Calculated properties

intermetallic TaCo3 (R-3m, no. 166), (01-12) surface, TaCo-terminated, with 2 Co beneath and, on the other side, terminated by 2 Co, with TaCo beneath
functional: DFT (r2SCAN)
mean surface energy: 2.66 J/m²
mean tensile surface stress averaged over directions: 2.8 N/m

ScOCl (Pmmn), O on Cl's site
functional: r2SCAN+rVV10 with HSE06 band edges
transition level above valence band (+1/0): 1.10 eV
transition level below conduction band (+1/0): 4.90 eV
transition level above valence band (0/-1): 1.62 eV
transition level below conduction band (0/-1): 4.38 eV

stannite Cu2HgSnSe4, dilute Ni solute
functional: DFT (r2SCAN)
remark: it replaces Hg; with a chemical potential of -0.16 eV for the replaced atom
heat of solution from its element: 0.05 eV

Lu2Cr2C3 (lutetium chromium carbide) (C2/m, no. 12), (100) surface, terminated by half a plane of C, with Lu beneath
functional: DFT (r2SCAN)
tensile surface stress averaged over directions: 1.0 N/m

SnSeTe (50% Te) (Pnma, no. 62), random alloy
functional: hybrid DFT (HSE06)
gaps to the conduction edge at other points (near k = (0, 0.32, 0)): 1.00 eV
gaps to the conduction edge at other points (near k = (0, 0.3, 0.24)): 1.09 eV
gaps to the conduction edge at other points (near k = (0, 0.22, 0)): 1.22 eV
gaps to the conduction edge at other points (near k = (0, 0.43, 0.1)): 1.26 eV

high-pressure cubic palladium(II) fluoride, (111) surface, terminated by 3 F, with F beneath, from the bulk band edges
functional: hybrid DFT (HSE06)
ionization energy: 7.7 eV

C28H28Cu2I2N6S2 (P-1, no. 2), (01-1) surface, terminated by 2 H (out of C2H2), with 2 C (out of C2H2) and C2H2 beneath, from the bulk band edges
functional: hybrid DFT (HSE06)
electron affinity: 2.6 eV

Eu2Cu(SO4)2(TeO3)2 (P-1, no. 2), (001) surface, Eu-terminated, with O beneath
functional: DFT (r2SCAN)
tensile surface stress averaged over directions: 0.5 N/m

Nb3AlC (Cmcm), (001) surface, ending in NbAl over Nb
functional: DFT (r2SCAN)
work function: 4.2 eV

IrWSe4 (iridium tungsten selenide) (Cm, no. 8)
functional: r2SCAN+rVV10
layer thickness between outermost nuclei: 3.47 Å
layer spacing in the crystal: 6.26 Å
shortest contact between layers: 3.67 Å

Y3SBr7 (P3m1, no. 156)
functional: r2SCAN+rVV10
exfoliation energy: 11.2 meV/Å²
exfoliation energy: 58 meV/atom
layer step in vacuum level: 0.21 eV
layer thickness between outermost nuclei: 3.15 Å

SbO(PO4) (C2/c, no. 15), (001) surface, terminated by half a plane of Sb, with O beneath
functional: DFT (r2SCAN)
surface energy: 1.4 J/m2

AgScSe2 (P-3m1), (10-10) surface, ending in Se over AgSc
functional: DFT (r2SCAN)
tensile surface stress averaged over directions: 0.6 N/m

Ba3ZnNb2O9 (barium zinc niobate) (P-3m1, no. 164), substitutional nitrogen on the oxygen site (N(O)), 6i site at (0.17, 0.83, 0.68)
functional: r2SCAN with HSE06 band edges
remark: further charges may be stable
unpaired electrons (charge +3): 0.00
unpaired electrons (charge +2): 1
unpaired electrons (charge -1): 0.00

MgVO3 (magnesium vanadium oxide) (Cmcm, no. 63)
functional: DFT (r2SCAN)
net moment: 0.0 μB/atom

ZrNi4As2 (zirconium nickel arsenide) (P42/mnm, no. 136), (110) surface, terminated by half a plane of Ni, with Zr2As2 beneath
functional: DFT (r2SCAN)
work function: 4.3 eV

Mg2AsN3 (Cmc21, no. 36), antisite nitrogen on the arsenic sublattice (N(As)), at the chemical potentials of the host's decomposition phases
functional: r2SCAN with HSE06 band edges
formation energy with Fermi level in mid gap: 5.67 eV

Ca3WO6 (tricalcium tungstate) (R-3, no. 148), antisite calcium on the tungsten sublattice (Ca(W)), 3b position, fractional coordinates 0, 0, 0.5
functional: r2SCAN with HSE06 band edges
remark: further charges may be stable
unpaired electrons (charge 0): 0.00
unpaired electrons (charge -2): 2
unpaired electrons (charge -3): 1
unpaired electrons (charge -4): 0.00

intermetallic Ti2Cu (I4/mmm, no. 139), neutral titanium vacancy (V(Ti)), μ_Ti at the Ti-rich limit
functional: DFT (r2SCAN)
remark: ends as Cu on Ti's site beside a vacancy of Cu
defect formation energy: 2.3 eV

Cu2GaSe2S (Cc, no. 9), (110) surface, terminated by half a plane of Se, with Cu beneath
functional: DFT (r2SCAN)
work function: 5.5 eV

h-boron nitride, pair made of a hydrogen interstitial defect and a hydrogen interstitial defect (H(i)–H(i))
functional: DFT (r2SCAN)
remark: H_i–H_i(+2) is lower with its parts further apart
metastable transition level above valence band (+2/+1): 1.32 eV

YPSe3S (P-1, no. 2)
functional: r2SCAN+rVV10
calculated layer band gap: 2.08 eV
calculated layer least direct gap: 2.09 eV

Ba3SrO4 (Cmmm), (201) surface, ending in Ba3SrO4 over Ba3SrO4, from the bulk band edges
functional: DFT (r2SCAN)
ionization energy: 3.3 eV

high-temperature clinoenstatite (MgSiO3) (C2/c), Si vacancy
functional: r2SCAN with HSE06 band edges
remark: further charges may be stable
zero phonon line (electron capture at charge -3): 2.61 eV
relaxation energy (electron capture at charge -3): 1.25 eV
mean phonon energy (electron capture at charge -3): 85 meV
lower bound on the Huang Rhys factor (electron capture at charge -3): 14.7
classical barrier to nonradiative capture (electron capture at charge -3): 0.37 eV
emission peak if radiative (electron capture at charge -3): 1.36 eV